Simulation summary

crystal  case  theory  remark  result
pristine Cu(100)  reaction Ru(EtCp)2 → C14H17Ru* + H* (by C-H scission; Ru(EtCp)2 = bis(ethylcyclopentadienyl)ruthenium) at a full inhibitor layer of (dimethylamino)trimethylsilane (bound by SiMe3(NMe2) → SiC5H14N* + ½ H2; 2.0 per nm²), less one molecule per cell,, A = 1.01 nm², P = 10 Pa  transition-state theory on r²SCAN+rVV10  not checked against measurements; assumes that the H is carried off; crowded by its periodic images; with estimated vibrations  log10 of net reaction events per site per second at 150 °C, disregarding competing reactions 0.8; log10 of net reaction events per site per second at 250 °C, disregarding competing reactions 0.5; log10 of net reaction events per site per second at 350 °C, disregarding competing reactions 0.3
amorphous HfO2 film surface with an areal OH density of 6.7/nm²  reaction OctPO3H2 → C8H18O3P* + H* (by O-H scission; OctPO3H2 = octylphosphonic acid), A = 2.39 nm², P = 10 Pa  transition-state theory on HSE06-D3(BJ)//r²SCAN+rVV10  r2SCAN+rVV10 missed its lab check on sticking probabilities; a lower path may exist; one patch of a glass that a learned potential made; the product can fall back, so it assumes a further step that takes 1 s; with estimated vibrations  log10 of net reaction events per site per second at 150 °C, disregarding competing reactions 4.2; log10 of net reaction events per site per second at 250 °C, disregarding competing reactions 3.9; log10 of net reaction events per site per second at 350 °C, disregarding competing reactions 3.3; log10 of net reaction events per site per second at 450 °C, disregarding competing reactions 2.0
amorphous SiO2 with 4.1 OH per nm²  reaction [C2F3O2]* + HfCp(NMe2)3 → NMe2* + [C2F3O2]Hf(C5H5)(NMe2)2 (HfCp(NMe2)3 = (cyclopentadienyl)tris(dimethylamido)hafnium) at a full inhibitor layer of CF3COOH (bound by CF3COOH + OH* → C2O2F3* + H2O; 3.4 per nm²), less one molecule per cell,, 1.45 nm² cell, gas at 10 Pa  transition-state theory on optB88-vdW//r²SCAN+rVV10  not checked against measurements; one patch of a glass that a learned potential made; the slab has a lower form; with estimated vibrations  log10 of net reaction events per site per second at 150 °C, disregarding competing reactions -10.0; log10 of net reaction events per site per second at 250 °C, disregarding competing reactions -8.8; log10 of net reaction events per site per second at 350 °C, disregarding competing reactions -8.0
bare TiN(100) slab  reaction [C2H3O2]* + RuCpEt(CO)2 → [C2H3O2]Ru(C5H5)Et(CO)* + CO (RuCpEt(CO)2 = dicarbonyl(cyclopentadienyl)(ethyl)ruthenium) at a full inhibitor layer of acetic acid (bound by AcOH → C2H3O2* + ½ H2; 5.6 per nm²), A = 1.78 nm², P = 10 Pa  transition-state theory on r²SCAN+rVV10  not checked against measurements; from a constrained structure, not a true saddle; the final products' energy is unknown; with estimated vibrations  log10 of net reaction events per site per second at 150 °C, disregarding competing reactions -57.8; log10 of net reaction events per site per second at 250 °C, disregarding competing reactions -47.2; log10 of net reaction events per site per second at 350 °C, disregarding competing reactions -39.9
bare Ru(10-10)  reaction MoCl5 → MoCl4* + Cl* at a full inhibitor layer of (dimethylamino)trimethylsilane (bound by SiMe3(NMe2) → SiC5H14N* + ½ H2; 2.2 per nm²), 0.92 nm² cell, gas at 10 Pa  transition-state theory on optB88-vdW//r²SCAN+rVV10  not checked against measurements; its electronic state is in doubt; r2SCAN+rVV10's magnetism here may be an artefact; the product can fall back, so it assumes a further step that takes 1 s; with estimated vibrations  log10 of net reaction events per site per second at 250 °C, disregarding competing reactions -3.9; log10 of net reaction events per site per second at 400 °C, disregarding competing reactions -2.9; log10 of net reaction events per site per second at 550 °C, disregarding competing reactions -2.3
pristine W(110)  reaction Hf(MeCp)2Me2 → Hf(MeCp)Me2* + MeCp* (Hf(MeCp)2Me2 = dimethylbis(methylcyclopentadienyl)hafnium) at a full inhibitor layer of aniline (bound by aniline → C6H6N* + ½ H2; 2.7 per nm²), A = 1.48 nm², P = 10 Pa  transition-state theory on r²SCAN+rVV10  not checked against measurements; from a constrained structure, not a true saddle; the final products' energy is unknown; the inhibitors move aside, over an unknown barrier; with estimated vibrations  log10 of net reaction events per site per second at 150 °C, disregarding competing reactions -60.0; log10 of net reaction events per site per second at 250 °C, disregarding competing reactions -49.2; log10 of net reaction events per site per second at 350 °C, disregarding competing reactions -41.8